At the r2SCAN+rVV10 level, Ba-substituted rocksalt MgO (4 Ba_Mg per 16-f.u. cell) (one quasi-random structure, cell and atomic positions fully optimized) (remark: not checked against measurements; the rock-salt cell is probably only metastable; the rock-salt cell is partly reconstructed) shows an energy relative to 0.75 rock-salt MgO + 0.25 rock-salt BaO of 562.2 meV per formula unit.